{"formula": "HfSi2", "sg": "No. 71", "xc": "PBEsol", "bulk modulus B0 [GPa]": 143}
{"formula": "AgTaS3", "sg": "No. 161", "xc": "PBE", "bulk modulus B0 [GPa]": 68}
{"formula": "KSbS2", "sg": "No. 166", "xc": "LDA", "bulk modulus B0 [GPa]": 51}
{"formula": "Ba4TiSnO8", "sg": "No. 12", "xc": "rigid-ion Morse (force field)", "bulk modulus B0 [GPa]": 101}